Within DFT-PBEsol, CsRbNaYCl6 in F-43m (remark: doubtful) is found to have a hole conductivity effective mass (directional harmonic mean) of 1.717 m_e.
Within r²SCAN+D3(BJ), Cd4IBr7 in Pm (remark: doubtful) is found to have a hole conductivity effective mass (directional harmonic mean) of 0.818 m_e.